Computed values

[DD-PBE0 on HSE06 geometries] silicon, defect pair of In at a substitutional site and Cr at an interstitial site (In_Si–Crᵢ), charge 0, spin 5/2, about C3v symmetry, nucleus: In with 4 Si at 2.45 to 2.60 Å and 1 Cr at 2.64 Å, part of the defect, 2.64 Å from the atom with the most spin (remark: rough, as it's sensitive to the k-mesh; the isotropic part lacks core polarization): isotropic ¹¹⁵In hyperfine coupling a = -16.4 MHz, axial ¹¹⁵In hyperfine coupling b (A∥ = a + 2b) = -3.37 MHz
[DD-PBE0 on HSE06 geometries] monoclinic IGZO in P2/m, N at an interstitial site (Nᵢ), Ga and Zn ordered in rows, charge 0, spin 1/2, about Cs symmetry, nucleus: In with 5 O at 2.16 to 2.19 Å and 1 N at 2.18 Å, 2.18 Å from the atom with the most spin (remark: the isotropic part lacks core polarization): isotropic ¹¹⁵In hyperfine coupling a = -136 MHz, axial ¹¹⁵In hyperfine coupling b (A∥ = a + 2b) = -3.77 MHz
[PBEsol on HSE06 geometries] bixbyite indium oxide, defect pair of a Mg-for-In substitution and F at an interstitial site (Mg_In–Fᵢ), charge -1, spin 1/2, on the In site with 6 O at a mean 2.18 Å, about C1 symmetry, nucleus: In with 6 O at 2.13 to 2.26 Å, 2.26 Å from the atom with the most spin (remark: a lower, rearranged state exists; the isotropic part lacks core polarization): isotropic ¹¹⁵In hyperfine coupling a = -89.8 MHz, axial ¹¹⁵In hyperfine coupling b (A∥ = a + 2b) = -2.17 MHz
[PBEsol on HSE06 geometries] zinc-blende InP in F-43m, Ge on P's site, charge 0, spin 1/2, about C1 symmetry, nucleus: In with 3 P at 2.54 to 2.57 Å and 1 Ge at 2.70 Å, 2.7 Å from the atom with the most spin (remark: sensitive to the k-mesh; the isotropic part lacks core polarization): isotropic ¹¹⁵In hyperfine coupling a = 91.1 MHz, axial ¹¹⁵In hyperfine coupling b (A∥ = a + 2b) = 39.9 MHz
[PBEsol on HSE06 geometries] monoclinic HfO2 in P21/c, In on Hf's site next to Ta on Hf's site, charge +1, spin 1/2, about C1 symmetry, nucleus: In with 7 O at 2.11 to 2.37 Å, part of the defect, 2.2 Å from the atom with the most spin (remark: the isotropic part lacks core polarization): isotropic ¹¹⁵In hyperfine coupling a = -68.7 MHz, axial ¹¹⁵In hyperfine coupling b (A∥ = a + 2b) = -1.11 MHz
[r2SCAN on HSE06 geometries] gallium nitride, defect pair of an In-for-Ga substitution and a Li-for-Ga substitution (InGa–LiGa), charge -1, spin 1/2, about Cs symmetry, nucleus: In with 4 N at 2.08 to 2.13 Å, part of the defect, 5.05 Å from the atom with the most spin (remark: the isotropic part lacks core polarization): isotropic ¹¹⁵In hyperfine coupling a = -19.7 MHz, axial ¹¹⁵In hyperfine coupling b (A∥ = a + 2b) = 4.52 MHz